DFT results

We ran DFT-HSE06 on Hf₅ZrC₂P₂ (Amm2) (+3% biaxial strain in the (100) plane) and found that its V/N is 16.6 A^3/atom.